DFT results

When CaGeF$_{6}$ (R$\bar{3}$) is calculated with r²SCAN, the mean atomic volume is 14.3 Å^3/atom.
When CuFe$_{3}$Zr$_{2}$ (P6$_{3}$/mmc) is calculated with r²SCAN, the mean atomic volume is 14.8 Å^3/atom.
When Mg$_{5}$Si$_{3}$ (I4/mcm) is calculated with r²SCAN, the mean atomic volume is 19.3 Å^3/atom.
We ran r2SCAN+U on CaCrAmO4 (P-1) and found that its mean atomic volume is 12.5 Å^3/atom.
When Zn$_{3}$Pd$_{2}$Hf (P4mm) is calculated with r²SCAN, the mean atomic volume is 15.3 Å^3/atom.
We ran r²SCAN on Ga$_{3}$Ca$_{3}$N$_{5}$ (P$\bar{1}$) and found that its mean atomic volume is 13.8 Å^3/atom.
We ran r2SCAN+U+rVV10 on Pd$_{2}$CoO$_{6}$ (P$\bar{3}$1m) and found that its mean atomic volume is 10.8 Å^3/atom.
When La3Pd2Sn2 (Pbcm) is calculated with r²SCAN, the mean atomic volume is 26.6 Å^3/atom.
We ran r²SCAN on Pt$_{9}$CrY$_{2}$ (P4/mmm) and found that its mean atomic volume is 16.4 Å^3/atom.
When Al$_{9}$HfSc$_{2}$ (P4/mmm) is calculated with r²SCAN, the mean atomic volume is 16.9 Å^3/atom.
When MgTlPS$_{4}$ (P2$_{1}$/m) is calculated with r²SCAN, the mean atomic volume is 23.4 Å^3/atom.
When Ag$_{2}$EuSrTe$_{2}$F$_{2}$ (P4mm) is calculated with r²SCAN, the mean atomic volume is 22.5 Å^3/atom.